First-principles data

* bixbyite indium oxide in Ia-3, substitutional Zn on the In site, on the In site with 6 O neighbours at a mean 2.19 Å, net spin 2 μB at charge +1 and 1 μB at charge 0: DFT-HSE06 (remark: the same atoms are lower as another defect; such barriers missed their lab check, and real ones can be far lower) Marcus barrier for conduction-band electron capture by the +1 charge state 0.38 eV
* baddeleyite-type hafnium oxide, Mg-Ti pair (Mg(Hf)–Ti(Hf)), net spin 0 μB at charge -2 and 1 μB at charge -3: HISS (remark: the pair isn't bound at some charges; the host also self-traps holes; such barriers missed their lab check, and real ones can be far lower) non-radiative hole-capture barrier by Marcus theory, starting from charge state -3 2.43 eV
* β-Si3N4 in P63/m, vacancy of Si next to interstitial H, net spin 0 μB at charge -1 and 1 μB at charge -2, in a metastable form at charge -2: DFT-r2SCAN (remark: one charge is never the lowest (negative U); the carrier moves to other atoms on the way, and a lower barrier may exist; one vibration describes it poorly; from an extrapolated curve; such barriers missed their lab check, and real ones can be far lower) Marcus barrier for conduction-band electron capture by the -1 charge state 0.09 eV
* magnesium oxide, substitutional Pd on the Mg site, net spin 2 μB at charge 0 and 1 μB at charge -1: DFT-HSE06 (remark: such barriers missed their lab check, and real ones can be far lower) Marcus barrier for conduction-band electron capture by the 0 charge state 0.16 eV, classical hole-capture energy barrier from the crossing of the configuration-coordinate curves, initial charge -1 1.90 eV, non-radiative hole-capture barrier by Marcus theory, starting from charge state -1 1.54 eV
* cubic Y2O3 in Ia-3, Ge on Y's site, on the Y site with 6 O neighbours at a mean 2.28 Å, net spin 0 μB at charge +1 and 1 μB at charge 0: DD-r²SCAN (remark: one charge is never the lowest (negative U); other motions may carry the capture; the carrier changes its orbital on the way; one vibration describes it poorly; the host also self-traps holes; from an extrapolated curve; such barriers missed their lab check, and real ones can be far lower) non-radiative hole-capture barrier by Marcus theory, starting from charge state 0 0.73 eV
* silicon, Al-Pt pair (Al(Si)–Pt(Si)), net spin 0 μB at charge +1 and 1 μB at charge 0: DFT-HSE06 (remark: such barriers missed their lab check, and real ones can be far lower) Marcus barrier for conduction-band electron capture by the +1 charge state 0.77 eV, classical hole-capture energy barrier from the crossing of the configuration-coordinate curves, initial charge 0 0.12 eV, non-radiative hole-capture barrier by Marcus theory, starting from charge state 0 0.07 eV
* zinc-blende ZnSe in F-43m, Ge on Zn's site, net spin 0 μB at charge +2 and 1 μB at charge +1: DFT-r2SCAN (remark: such barriers missed their lab check, and real ones can be far lower) Marcus barrier for conduction-band electron capture by the +2 charge state 0.23 eV, classical hole-capture energy barrier from the crossing of the configuration-coordinate curves, initial charge +1 0.02 eV, non-radiative hole-capture barrier by Marcus theory, starting from charge state +1 0.01 eV
* zinc-blende ZnS in F-43m, vacancy of Zn, net spin 0 μB at charge 0 and 1 μB at charge -1: DFT-r2SCAN (remark: the spin is unsure; one charge is never the lowest (negative U); one vibration describes it poorly; less sure for a partly filled level; from an extrapolated curve; such barriers missed their lab check, and real ones can be far lower) Marcus barrier for conduction-band electron capture by the 0 charge state 0.04 eV, classical hole-capture energy barrier from the crossing of the configuration-coordinate curves, initial charge -1 0.70 eV, non-radiative hole-capture barrier by Marcus theory, starting from charge state -1 0.42 eV
* zinc oxide, substitutional Pt on the Zn site, net spin 2 μB at charge +2 and 1 μB at charge +1: DD-r²SCAN (remark: the spin is unsure; the carrier changes its orbital on the way; such barriers missed their lab check, and real ones can be far lower) Marcus barrier for conduction-band electron capture by the +2 charge state 0.45 eV, classical hole-capture energy barrier from the crossing of the configuration-coordinate curves, initial charge +1 0.02 eV, non-radiative hole-capture barrier by Marcus theory, starting from charge state +1 0.00 eV
* hexagonal lanthanum oxide in P-3m1, substitutional Cr on the La site, net spin 2 μB at charge +1 and 3 μB at charge 0: DFT-HSE06 (remark: the host also self-traps holes; such barriers missed their lab check, and real ones can be far lower) non-radiative hole-capture barrier by Marcus theory, starting from charge state 0 0.22 eV
* aluminum arsenide, Al-site vacancy, net spin 2 μB at charge -1 and 1 μB at charge -2: HISS (remark: the spin is unsure; such barriers missed their lab check, and real ones can be far lower) Marcus barrier for conduction-band electron capture by the -1 charge state 0.36 eV, non-radiative hole-capture barrier by Marcus theory, starting from charge state -2 0.59 eV
* rutile TiO2 in P42/mnm, Os on Ti's site, net spin 2 μB at charge 0 and 1 μB at charge -1: DFT-HSE06 (remark: the carrier changes its orbital on the way; depends on the cell's size; such barriers missed their lab check, and real ones can be far lower) Marcus barrier for conduction-band electron capture by the 0 charge state 0.00 eV
* gallium nitride, P-Ga pair (P(N)–Ga(i)), net spin 0 μB at charge +3 and 1 μB at charge +2, in a metastable form at charge +3: DFT-r2SCAN (remark: one charge is never the lowest (negative U); such barriers missed their lab check, and real ones can be far lower) Marcus barrier for conduction-band electron capture by the +3 charge state 0.06 eV, classical hole-capture energy barrier from the crossing of the configuration-coordinate curves, initial charge +2 0.10 eV, non-radiative hole-capture barrier by Marcus theory, starting from charge state +2 0.11 eV
* aluminum nitride, Ca-vacancy pair (Ca(Al)–V(Al)), net spin 1 μB at charge -1 and 2 μB at charge -2, in a metastable form at charge -2: DFT-HSE06 (remark: a lower electronic state was found; the pair isn't bound at some charges; such barriers missed their lab check, and real ones can be far lower) Marcus barrier for conduction-band electron capture by the -1 charge state 0.01 eV, non-radiative hole-capture barrier by Marcus theory, starting from charge state -2 1.78 eV
* rutile tin dioxide in P42/mnm, substitutional Cd on the Sn site, net spin 3 μB at charge +1 and 2 μB at charge 0, in a metastable form at charge 0: DD-r²SCAN (remark: such barriers missed their lab check, and real ones can be far lower) Marcus barrier for conduction-band electron capture by the +1 charge state 2.15 eV, classical hole-capture energy barrier from the crossing of the configuration-coordinate curves, initial charge 0 0.05 eV, non-radiative hole-capture barrier by Marcus theory, starting from charge state 0 0.03 eV
* corundum (alumina), substitutional Co on the Al site, net spin 0 μB at charge 0 and 1 μB at charge -1, in a metastable form at charge -1: DD-r²SCAN (remark: a lower electronic state was found; a real capture probably passes through an excited state; such barriers missed their lab check, and real ones can be far lower) Marcus barrier for conduction-band electron capture by the 0 charge state 2.45 eV, classical hole-capture energy barrier from the crossing of the configuration-coordinate curves, initial charge -1 1.22 eV, non-radiative hole-capture barrier by Marcus theory, starting from charge state -1 1.06 eV